First-principles data

Crystal; Symmetry; Case; Method; Result
K2SbBr5(100) slab; C2; 11.8 Å film; HSE; calculated smallest valence-to-conduction band gap at the same k-point 3.107 eV
Zn3CdSe3Te; P3m1; -; HSE; "calculated smallest valence-to-conduction band gap at the same k-point 0.721 eV; hole conductivity effective mass (directional harmonic mean) 0.324 mₑ"